With r²SCAN on HSE06 geometries, we obtain for a manganese-for-yttrium substitution in bixbyite yttrium oxide (charge +1, spin 3/2, on the Y site with 6 O at a mean 2.28 Å, about S6 symmetry) a net spin on all the Mn atoms of 3.02 electrons, a net spin on all the O atoms of -0.04 electrons and a net spin on all the Y atoms of 0.02 electrons.
Calculations on a manganese-for-silicon substitution in disilicon dinitride oxide (Cmc2$_{1}$) (charge 0, spin 3/2, about C1 symmetry) with HSE06 yield a net spin on all the Mn atoms of 2.85 electrons, a net spin on all the N atoms of 0.00 electrons, a net spin on all the O atoms of 0.09 electrons and a net spin on all the Si atoms of 0.06 electrons.